DFT results

According to r2SCAN meta-GGA, a (015)-oriented surface of CuSi in Immm (remark: perhaps lowered by a distortion) has a surface energy per unit area of 1.0 J m⁻². At the r2SCAN+rVV10 level, the (10-10) surface of Zn2SeS in P3m1 shows a surface energy per unit area of 0.5 J m⁻². At the r2SCAN meta-GGA level, the (001) surface of SrCaLaBiO6 in Pc (remark: may be polar) shows a surface energy per unit area of 1.2 J m⁻². At the r2SCAN meta-GGA level, a (121)-oriented surface of ZnInGaS4 in I-4 (remark: may be polar) shows a surface energy per unit area of 0.6 J m⁻². At the r2SCAN+rVV10 level, a (001)-oriented surface of AgCd2GaSe4 in I-42m shows a surface energy per unit area of 0.6 J m⁻². At the r2SCAN+rVV10 level, a (100)-oriented surface of double perovskite Sr2ZnMoO6 in I4/m shows a surface energy per unit area of 1.1 J m⁻². At the r2SCAN meta-GGA level, a (210)-oriented surface of Hf3Pd4As4 in Pm shows a surface energy per unit area of 1.1 J m⁻². According to r2SCAN meta-GGA, the (010) surface of YCu6In6 in Immm has a surface energy per unit area of 1.0 J m⁻². According to r2SCAN+rVV10, a (213)-oriented surface of AgCu2PTe4 in I-42m has a surface energy per unit area of 0.5 J m⁻². At the r2SCAN meta-GGA level, the (01-1) surface of Hf7ZrO16 in P1 shows a surface energy per unit area of 1.4 J m⁻². According to r2SCAN meta-GGA, the (11-20) surface of Zr6FeBi2 in P-62m has a surface energy per unit area of 1.3 J m⁻². According to r2SCAN+rVV10, a (111)-oriented surface of MnP-type iridium monosilicide in Pnma has a surface energy per unit area of 2.4 J m⁻².